{"compound": "C", "space_group": "Fd3̄m", "system": "cleavage on the (111) plane, interlayer spacing 1.54 Å at the cleavage plane", "method": "r²SCAN+rVV10 on r²SCAN geometries", "remark": "not checked against measurements", "relaxed work of separation (both faces together, in the 1×1 cell) [J/m²]": 10.59, "rigid work of separation (both faces together, unrelaxed) [J/m²]": 12.14, "peak traction (in rigid separation, estimated at r2SCAN's peak opening) [GPa]": 108.1}
{"compound": "freestanding (001)-oriented monoclinic ZrO₂ (P21/c) thin film with a thickness of 6 cation layers", "system": "double-sided HF adsorption, 2 per side per 27 Å² cell", "method": "r²SCAN+rVV10", "remark": "not checked against measurements", "spacing between cation layers 1 and 2 (counted from the surface, mean of both faces) [Å]": 2.625, "spacing between cation layers 2 and 3 (counted from the surface, mean of both faces) [Å]": 2.593, "spacing between cation layers 3 and 4 (counted from the surface, mean of both faces) [Å]": 2.600}